Computed values

At the PBEsol level, LaYO3 [Imma, orthorhombic] (ε_biax = +1% in the (100) plane) shows a volume of 15.3 Å³/atom.
At the LDA level, NbIrNiAl [P42/mmc, tetragonal] shows a theoretical band gap of 0.00 eV.
At the TASK level, ScCr2Si2 [I4/mmm] (remark: not the ground state; doubtful) shows a spin polarisation in the vicinity of the Fermi level of 26.34 %.
According to MS2, Na2ScAsSe2S2 [P2/m, monoclinic] (remark: doubtful: it includes the strain energy of another functional's geometry) has an E_form of -1.17 eV per atom.
At the PBEsol level, Mn2CoGe [P4/mmm, tetragonal] shows a density ρ of 8.669 g cm⁻³, an average nearest-neighbor distance ⟨dNN⟩ of 2.528 angstrom, a lattice parameter a of 3.576 angstrom, a c lattice constant of 3.617 angstrom and a mean bond length between the Mn site and its 12 nearest neighbours of 2.538 angstrom.
According to r2SCAN+rVV10, ordered AsGaS1.5Te1.5 [R3m, rhombohedral] (ε_biax = +1% in the (0001) plane) has a strain component in the direction normal to (0001) of -1.059 %.
At the LDA level, SbSO [I4/mmm] (at 6 GPa) shows an electronic density of states near the Fermi level (within about 0.2 eV) of 0.118 states/eV per atom.
According to PET-MAD-S 1.6 (machine-learned potential), Lu2AuCu [Pmc21] has a lowest zone-centre optic mode frequency (negative when imaginary) of 57.67 cm^-1.
At the r2SCAN level, MgSc2O4 [Cmce, orthorhombic] (remark: doubtful) shows a hole effective mass (harmonic mean over directions) of 1.358 m_e.
At the PBEsol level, Zr6CrSb2 [P-62m, hexagonal] (-1.5% axial strain along [1-100] at fixed cross-section) shows an electronic density of states near the Fermi level (within about 0.2 eV) of 0.871 states/eV per atom, an E_strain of 2.752 meV per atom and an axial stress under uniaxial loading (tensile positive) of -2.920 GPa.
At the HSE06+D3 level, C3H3BrN2O3 [P21/m] (at 6 GPa) shows a theoretical smallest direct gap of 3.803 eV.
At the HLE16 level, β-Li3N (sheared by +4.5% between the [11-20] and [1-100] axes) shows a hole effective mass (harmonic mean over directions) of 1.186 m_e.
According to r2SCAN+D3(BJ), KrF3 [P21/c, monoclinic] (at 1 gigapascals) has a volume of 15.3 Å³/atom.
According to HSE06, Sn4SeS3 [Pm] (-3.6% biaxial strain in the (010) plane) has a distance from Se to its farthest first-shell neighbor of 3.219 angstrom.
At the LDA level, HfAgF6 [R-3, rhombohedral] (remark: doubtful: it includes the strain energy of another functional's geometry) shows an E_form of -2.91 eV per atom.
At the r2SCAN level, ZnSiCl6 [R-3, rhombohedral] (with the lattice vectors of CdSiCl6) shows a theoretical smallest direct gap of 2.613 eV.
At the PET-OMat-S (machine-learned potential) level, Ni2Ge [P63/mmc] shows a volume of 11.8 Å³/atom.
At the PBEsol level, U2Ni3Al [P63/mmc, hexagonal] (remark: without LO-TO splitting) shows a highest phonon wavenumber at q = 0 (without LO–TO splitting) of 380 cm^-1.
At the optB86b-vdW level, Pb2CdS2Se [Imm2, orthorhombic] (sheared by +2.25% between the [001] and [100] axes) shows a theoretical smallest direct gap of 1.121 eV.
In the lab, Y2S3 (δ, P21/m) shows a density of 3.87 g/cm³. At the r2SCAN level, Y2S3 [Fddd, orthorhombic] shows a lattice parameter a of 7.953 angstrom, a unit cell dimension b of 11.10 angstrom, a c lattice constant of 23.59 angstrom, a density ρ of 3.496 g cm⁻³, an average nearest-neighbor distance ⟨dNN⟩ of 2.722 angstrom and a distance from yttrium to the closest atom in its first coordination shell of 2.713 angstrom.
At the SCAN+rVV10 level, V2NiRh [Cmcm, orthorhombic] (remark: doubtful: it includes the strain energy of another functional's geometry) shows an E_form of -0.31 eV per atom.
At the PBEsol level, rhombohedral double perovskite Ba2BiTaO6 (at 6 gigapascals) shows a lattice parameter a of 6.008 angstrom, a c lattice constant of 14.32 angstrom, a density ρ of 8.466 g cm⁻³, an average nearest-neighbor distance ⟨dNN⟩ of 2.141 angstrom, a distance from barium to the closest atom in its first coordination shell of 2.623 angstrom and a distance from Ba to its farthest first-shell neighbor of 2.623 angstrom.
According to MGGAC, MnCu5Sb [P4/mmm] has a net magnetization of 0.62 μB per atom.
According to LDA, Cu2BiMnSe4 [I-42m, tetragonal] (remark: doubtful: it includes the strain energy of another functional's geometry) has an E_form of -0.04 eV per atom.
According to PBEsol, Sr2CuPBi [P21/m, monoclinic] has a Debye temperature (elastic) of 177.0 K.
According to optPBE-vdW, CdPb4Se5 [I4/mmm, tetragonal] has a volume of 29.4 Å³/atom.
At the r2SCAN+D3(BJ) level, C6H14P4O4Te2 [P-1, triclinic] (ε_biax = +2.4% in the (001) plane) shows an electron effective mass of 0.96 m_e.
According to PBEsol+SOC, CrRu2ZnN [P4/mmm] has an electronic density of states near the Fermi level (within about 0.2 eV) of 0.626 states/eV per atom, a maximum site-projected spin moment of 2.134 μ_B and a maximum absolute local orbital moment of 0.021 μ_B.
At the HSE06 level, Co4ZnGaN2 [P-6m2, hexagonal] shows an E_form of 0.24 eV per atom.
According to r2SCAN+rVV10, SrCaCu2Al6 [Amm2] has a theoretical band gap of 0.00 eV.
At the GAM level, YCu4Al2 [I4/mmm, tetragonal] (ε_biax = -2.4% in the (001) plane) shows an electronic density of states near the Fermi level (within about 0.2 eV) of 0.367 states/eV per atom, an E_strain of 16.23 meV per atom and an avg. in-plane stress (+ = tension) of -7.107 GPa.
According to rVV10, β-acetonitrile (C2H3N) (at 1 gigapascals) has a hole effective mass (harmonic mean over directions) of 1.583 m_e.